First-principles data

θ-TaN(0001), with a full layer of NH in the places of the next N, surface N atom (bonded to H and 3 Ta; level with the surface's top heavy atom; one of 12 alike) / r²SCAN on r²SCAN+rVV10 geometries (remark: an idealized termination) / Bader charge of N (ground state): -1.45 e / Bader charge of N (with the core hole, counting its charge): -1.30 e
monoclinic HfO2 in P21/c, interstitial N next to interstitial N, charge +2, on the O site with 3 Hf at 2.04 to 2.14 Å, atom: N with 1 N at 1.22 Å, 1 O at 1.36 Å and 3 Hf at 2.30 to 2.95 Å, part of the defect / r2SCAN meta-GGA / Bader charge of N (ground state): 0.10 e
wurtzite gallium mononitride in #186, Si substitutional on Ga, charge +1, atom: N with 1 Si at 1.78 Å and 3 Ga at 2.01 to 2.02 Å, 1.8 Å from the defect / r2SCAN meta-GGA / Bader charge of N (ground state): -1.86 e / change in the Bader charge of N (from the perfect crystal): -0.25 e
beta-trisilicon tetranitride, complex of a C substitutional on Si and a P substitutional on Si, charge -1 / r2SCAN meta-GGA / Bader charge of N (one atom 3.5 Å from the defect's centre): -2.25 e / Bader charge of Si (one atom 3.6 Å from the defect's centre): 3.08 e / Bader charge of Si (one atom 3.8 Å from the defect's centre): 3.07 e / Bader charge of N (one atom 4.0 Å from the defect's centre): -2.31 e / Bader charge of N (mean over 2 atoms 4.4 Å from the defect's centre): -2.31 e / Bader charge of Si (one atom 4.8 Å from the defect's centre): 3.08 e
TiN(001)/a-HfO2/TiN(001) (+5.2 O/nm²), N atom (bonded to 5 Ti at 2.06 to 2.13 Å; 2.2 Å into the electrode from the electrode's outer plane) in a stack / r2SCAN meta-GGA (remark: one small model of the interface; the stack has a lower, rebuilt form) / Bader charge of N (ground state): -1.74 e
OH-terminated α-cristobalite SiO2(101) bearing 4.9 single Si–OH groups per square nanometer, N atom (in H2MgN; bonded to 2 H and Mg) of the adsorbed product of the step O-Mg(C5H5)* + NH3 → O-Mg(NH2)* + CpH (earlier: MgCp2 binds at O-H and loses Cp as CpH), coverage 0.61 per nm² / r²SCAN on r²SCAN+rVV10 geometries (remark: the product may have lower forms) / Bader charge of N (ground state): -1.57 e / Bader charge of N (with the core hole, counting its charge): -1.29 e / adsorbate's gain of Bader electrons with the core hole (which overstates the charge transfer): 0.07
O-precovered Ru(0001) (0.25 ML, hcp sites, 2×2), N atom (bonded to H, C and N) of intact adsorbed benzotriazole, coverage 0.99 per nm² / r²SCAN on r²SCAN+rVV10 geometries / Bader charge of N (ground state): -0.87 e / Bader charge of N (with the core hole, counting its charge): -0.97 e / adsorbate's gain of Bader electrons with the core hole (which overstates the charge transfer): 0.85
gaseous N,N'-dimethyl-2,4-pentanediimine (enamine) (Hnacnac), N atom (bonded to H and 2 C; donating an H bond to N), isolated molecule / r²SCAN on r²SCAN+rVV10 geometries / Bader charge of N (ground state): -1.36 e / Bader charge of N (with the core hole, counting its charge): -1.26 e
clean amorphous InGaZnO4 surface, N atom (bonded to 2 C and Ta, and to Zn of the surface) of intact adsorbed Ta(NMe2)5, coverage 0.86 per nm² / r²SCAN on r²SCAN+rVV10 geometries (remark: one small patch, and a learned potential made the glass; partly dissociated, with a bond stretched by over 18%; at best metastable, as a reacted form is lower; a bond of the surface opens) / Bader charge of N (ground state): -1.24 e / Bader charge of N (with the core hole, counting its charge): -1.18 e / adsorbate's gain of Bader electrons with the core hole (which overstates the charge transfer): 0.24
zinc-blende gallium monoarsenide in #216, complex of a N substitutional on As and a Si substitutional on As, charge -1, atom: N with 4 Ga at 2.05 to 2.10 Å, part of the defect / r2SCAN meta-GGA / Bader charge of N (ground state): -1.35 e
sinoite (disilicon dinitride oxide), Sb substitutional on Si, charge -1 / r2SCAN meta-GGA / Bader charge of N (one atom 2.1 Å from the defect's centre, the lower in value of 2 sorts there): -2.17 e / Bader charge of N (one atom 2.1 Å from the defect's centre, the higher in value of 2 sorts there): -2.11 e / Bader charge of O (one atom 2.1 Å from the defect's centre): -1.51 e / Bader charge of N (one atom 2.2 Å from the defect's centre): -2.12 e / Bader charge of Si (mean over 3 atoms 3.0 Å from the defect's centre): 3.11 e / Bader charge of N (one atom 3.0 Å from the defect's centre): -2.30 e
Si(100)-(2×1) with one OH and one H coadsorbed on each dimer in a non-alternating arrangement along the row, N atom (bonded to 2 C and Zr; accepting an H bond from O; one of 4 alike) of intact adsorbed Zr(NMe2)4, coverage 0.85 per nm² / r²SCAN on r²SCAN+rVV10 geometries (remark: at best metastable, as a reacted form is lower) / Bader charge of N (ground state): -1.29 e / Bader charge of N (with the core hole, counting its charge): -1.22 e / adsorbate's gain of Bader electrons with the core hole (which overstates the charge transfer): 0.13 / range of the initial-state N 1s shifts over the like atoms (highest less lowest): 0.44 eV